Computed values

ordered Ge2.5Si0.5N4 (R-3m), ε = -3.6% along [1-100], all other strain components zero by rSCAN (remark: doubtful) → directionally averaged hole effective mass (harmonic mean) 0.984 m_0
InGa2N3 (I-4m2), ε_[001] = -2%, uniaxial by PBE → directionally averaged hole effective mass (harmonic mean) 0.184 m_0, E_strained − E_unstrained 2.164 meV per atom, uniaxial stress (+ tensile, − compressive) -2.397 GPa
Pb3ZrTi2O9 (Pmm2), biaxial ε_∥ = +3%, (010) plane by r²SCAN → directionally averaged hole effective mass (harmonic mean) 0.562 m_0, E_strained − E_unstrained 10.97 meV per atom, average of the two in-plane principal stresses (tension taken as positive) 4.256 GPa
In3Se2S (Cm), (100) plane strained biaxially by +2%, remaining dimensions unchanged by PBE+D3(BJ) → directionally averaged hole effective mass (harmonic mean) 0.135 m_0, E_strained − E_unstrained 4.364 meV per atom, average of the two in-plane principal stresses (tension taken as positive) 1.190 GPa
TiSn3S8 (R-3m) by PBEsol → directionally averaged hole effective mass (harmonic mean) 0.958 m_0
HfMoO5 (Pm), biaxial ε_∥ = -3%, (001) plane by PBE → directionally averaged hole effective mass (harmonic mean) 1.976 m_0, E_strained − E_unstrained 18.11 meV per atom, average of the two in-plane principal stresses (tension taken as positive) -6.881 GPa
ordered Hf0.75Ti0.25O2 (Pmm2) by r²SCAN → directionally averaged hole effective mass (harmonic mean) 1.557 m_0
AlNbO4 (Pbcn), biaxial ε_∥ = +2.4%, (001) plane by r²SCAN → directionally averaged hole effective mass (harmonic mean) 1.494 m_0, E_strained − E_unstrained 14.69 meV per atom, average of the two in-plane principal stresses (tension taken as positive) 9.458 GPa
W2Mo2SSe7 (Cm), biaxial ε_∥ = +0.75%, (100) plane by PBE+D3(BJ) → directionally averaged hole effective mass (harmonic mean) 0.828 m_0, E_strained − E_unstrained 1.574 meV per atom, average of the two in-plane principal stresses (tension taken as positive) 1.706 GPa
Al3PAsSb (Cm) by PBE+D3(BJ) (remark: doubtful) → directionally averaged hole effective mass (harmonic mean) 0.412 m_0
ScLuO3 (C2/m) by mBJ → directionally averaged hole effective mass (harmonic mean) 1.944 m_0
β-tridymite SiO2, biaxial ε_∥ = -2%, (11-20) plane by PBE (remark: doubtful) → directionally averaged hole effective mass (harmonic mean) 1.520 m_0, E_strained − E_unstrained 9.820 meV per atom
ordered Si2.5Ge0.5N4 (Pm), ε = +1.5% along [100], all other strain components zero by PBEsol → directionally averaged hole effective mass (harmonic mean) 1.093 m_0, uniaxial stress (+ tensile, − compressive) 5.548 GPa
Na2CuF4 (P21/c) by r²SCAN (remark: doubtful) → directionally averaged hole effective mass (harmonic mean) 7.474 m_0
SrScGeH (P3m1), with the lattice vectors of SrAlGeH by PBEsol (remark: doubtful) → directionally averaged hole effective mass (harmonic mean) 1.587 m_0
GaAl2As3 (Imm2), ε_[100] = -1.2%, uniaxial by PBEsol → directionally averaged hole effective mass (harmonic mean) 0.183 m_0, E_strained − E_unstrained 1.135 meV per atom, uniaxial stress (+ tensile, − compressive) -1.316 GPa